At the r²SCAN level, lanthanum palladium antimonide (La2Pd5Sb3) [Cmc2_1] shows an electronic density of states at the Fermi level N(EF) of 0.40 per eV per atom. At the r²SCAN level, the Y-Sc-Cu compound YScCu10 [Pmmm] shows an electronic density of states at the Fermi level N(EF) of 0.49 per eV per atom. According to r²SCAN, zirconium oxide (Zr4O) [Pm-3m] has an electronic density of states at the Fermi level N(EF) of 0.66 per eV per atom. According to r²SCAN, the Ta-Rh-Cu compound Ta3Rh4Cu [Pmma] has an electronic density of states at the Fermi level N(EF) of 0.58 per eV per atom. According to r²SCAN, the Y-Ni-Pd-Al compound Y2NiPdAl4 [Amm2] has an electronic density of states at the Fermi level N(EF) of 0.38 per eV per atom. At the r²SCAN level, strontium platinum copper antimonide (Sr2PtCu3Sb4) [P-4m2] shows an electronic density of states at the Fermi level N(EF) of 0.37 per eV per atom. According to r²SCAN, scandium tin carbide (Sc9Sn3C2) [P-3m1] has an electronic density of states at the Fermi level N(EF) of 0.69 per eV per atom. At the r²SCAN level, the Nb-V-Mo compound Nb3VMo4 [Pmmm] shows an electronic density of states at the Fermi level N(EF) of 0.58 per eV per atom.